Calculated properties

formula, symmetry, functional, result
Fe1 Ge1 Ni3 Zn3, P4mm, PBE+rVV10L, total magnetic moment per atom 0.39 μB per atom
Mg3ZnO4, Cm, DFT-LDA, theoretical band gap E_g 2.26 eV